Task: estimate the r2SCAN+rVV10 result for HfCl4 adsorbed on a full inhibitor layer of acetylacetone (enol) (bound by Hacac → C5H7O2* + ½ H2; 3.3 per nm²) on Mo(110) (clean surface) (1.54 nm² surface unit cell).
Answer: shortest hafnium–hydrogen distance, from the molecule to an inhibitor 2.56 Å, precursor Hf height above the top non-hydrogen atom of the undisturbed layer 2.5 Å and net QTAIM (Bader) charge of the adsorbed species -0.03 e

Q: What does r2SCAN+rVV10 give for (cyclopentadienyl)tris(dimethylamido)hafnium adsorbed on a full inhibitor layer of 2,2,6,6-tetramethyl-3,5-heptanedione (enol) (bound by Hthd → C11H19O2* + ½ H2; 1.3 per nm²) on Cu(111) (clean surface) (1.48 nm² surface unit cell) (remark: the inhibitors move aside, over an unknown barrier)?
A: The shortest hafnium–hydrogen distance, from the molecule to an inhibitor is 3.07 Å, the precursor Hf height above the top non-hydrogen atom of the undisturbed layer is 0.7 Å and the net QTAIM (Bader) charge of the adsorbed species is -0.01 e.

Q: What does r2SCAN+rVV10 give for trichloro(cyclopentadienyl)hafnium adsorbed on a full inhibitor layer of butanethiol (bound by BuSH → C4H9* + S* + ½ H2; 2.7 per nm²) on W(110) (clean surface) (1.48 nm² surface unit cell)?
A: The shortest hafnium–hydrogen distance, from the molecule to an inhibitor is 3.25 Å, the precursor Hf height above the top non-hydrogen atom of the undisturbed layer is 1.8 Å and the net QTAIM (Bader) charge of the adsorbed species is -0.01 e.

Q: What does r2SCAN+rVV10 give for tetrakis(tert-butoxo)hafnium adsorbed on a full inhibitor layer of 3-hexyne (bound by hexyne → C6H9* + ½ H2; 3.2 per nm²) on bare Ru(0001) (1.57 nm² cell)?
A: The shortest hafnium–hydrogen distance, from the molecule to an inhibitor is 3.20 Å, the precursor Hf height above the top non-hydrogen atom of the undisturbed layer is 3.3 Å and the net QTAIM (Bader) charge of the adsorbed species is 0.01 e.

Q: What does r2SCAN+rVV10 give for HfCl4 adsorbed on a full inhibitor layer of (dimethylamino)trimethylsilane (bound by SiMe3(NMe2) + H* → SiC3H9* + C2H7N; 2.0 per nm²) on OH/NH-covered β-Si₃N₄(0001), with 6.0 OH nm⁻² and 6.0 NH nm⁻² (1.50 nm² surface unit cell) (remark: the slab has a lower form)?
A: The shortest hafnium–hydrogen distance, from the molecule to an inhibitor is 3.37 Å, the precursor Hf height above the top non-hydrogen atom of the undisturbed layer is 2.7 Å and the net QTAIM (Bader) charge of the adsorbed species is 0.00 e.

Q: What does r2SCAN+rVV10 give for tetrakis(dimethylamido)hafnium adsorbed on a full inhibitor layer of ethanol (bound by EtOH + OH* → C2H5O* + H2O; 5.6 per nm²) on Cu₂O(100) with 5.6 bridging OH/nm² (model of native copper oxide) (1.43 nm² surface unit cell)?
A: The shortest hafnium–hydrogen distance, from the molecule to an inhibitor is 3.44 Å, the precursor Hf height above the top non-hydrogen atom of the undisturbed layer is 4.2 Å and the net QTAIM (Bader) charge of the adsorbed species is 0.01 e.